As–As bonded As dangling bond with two further Ga back-bonds, close to the Al2O3-on-As-terminated GaAs(001) interface, 1.6 Å into the GaAs from interface 2, the lower As-terminated (001) face of GaAs against Al2O3, total charge 0, reaction: As-H + H′2 → As-H′ + HH′ by r2SCAN+rVV10 (remark: one path at one site in one model; an end point may not be fully relaxed; more than one step, with one saddle converged; not checked against measurements) → energy of the transition state with respect to a lone neutral passivated site and a free H2 molecule 0.81 eV
O(Al)2 dangling-bond defect near the a-Al2O3/ML-MoS2 interface, 1.6 Å into the amorphous Al2O3 from interface 1, total charge 0, reaction: O-H + H′2 → O-H′ + HH′ by HSE06+D3(BJ) (remark: one path at one site in one model; an end point may not be fully relaxed; not checked against measurements) → energy of the transition state with respect to a lone neutral passivated site and a free H2 molecule 1.41 eV, E_final − [E(isolated neutral passivated site) + E(H2, gas)] -0.15 eV